Simulation summary

DFT (r2SCAN) gives Sc3MgZn4 [I4/mmm] a superconducting temperature at other mu star (0.10) of 0.00 K and a superconducting temperature at other mu star (0.16) of 0.00 K.
PBEsol+SOC gives cubic Laves phase Mg2Th a superconducting temperature at other mu star (0.10) of 0.83 K and a superconducting temperature at other mu star (0.16) of 0.24 K.
DFT (r2SCAN) predicts that palladium diarsenide [Pa-3] has a superconducting temperature at other mu star (0.10) of 0.00 K and a superconducting temperature at other mu star (0.16) of 0.00 K.
DFT (r2SCAN) gives Zn12Y [I4/mmm] a superconducting temperature at other mu star (0.10) of 0.00 K and a superconducting temperature at other mu star (0.16) of 0.00 K.
PBEsol+SOC gives SnAu5 [R32] a superconducting temperature at other mu star (0.10) of 0.66 K and a superconducting temperature at other mu star (0.16) of 0.17 K.
PBEsol+SOC predicts that Pt3NiLa2Si4 [P-4m2] has a superconducting temperature at other mu star (0.10) of 4.7 K and a superconducting temperature at other mu star (0.16) of 2.5 K.
DFT (r2SCAN) gives GaTi4N2 [Cmcm] a superconducting temperature at other mu star (0.10) of 0.20 K and a superconducting temperature at other mu star (0.16) of 0.00 K.
DFT (r2SCAN) predicts that CaIr2Si2 [I4/mmm] has a superconducting temperature at other mu star (0.10) of 0.00 K and a superconducting temperature at other mu star (0.16) of 0.00 K.
DFT (r2SCAN) gives Zn3Ni2Ca2 [C2/m] a superconducting temperature at other mu star (0.10) of 0.16 K and a superconducting temperature at other mu star (0.16) of 0.00 K.
PBEsol+SOC predicts that NiAs-type nickel bismuthide [P63/mmc] has a superconducting temperature at other mu star (0.10) of 0.27 K and a superconducting temperature at other mu star (0.16) of 0.00 K.
PBEsol+SOC gives Ca2Pt3Zn [R-3m] a superconducting temperature at other mu star (0.10) of 0.00 K and a superconducting temperature at other mu star (0.16) of 0.00 K.
PBEsol+SOC gives Pt3Mg [Pm-3m] a superconducting temperature at other mu star (0.10) of 1.7 K and a superconducting temperature at other mu star (0.16) of 0.49 K.
DFT (r2SCAN) predicts that ZnRh2Ta [I4/mmm] has a superconducting temperature at other mu star (0.10) of 0.00 K and a superconducting temperature at other mu star (0.16) of 0.00 K.
DFT (r2SCAN) predicts that dihafnium sulfide [P-3m1] has a superconducting temperature at other mu star (0.10) of 0.00 K and a superconducting temperature at other mu star (0.16) of 0.00 K.
PBEsol+SOC predicts that PtBaSb [P-6m2] has a superconducting temperature at other mu star (0.10) of 4.4 K and a superconducting temperature at other mu star (0.16) of 2.8 K.
DFT (r2SCAN) gives ZnRu4Ti5 [P4/mmm] a superconducting temperature at other mu star (0.10) of 0.00 K and a superconducting temperature at other mu star (0.16) of 0.00 K.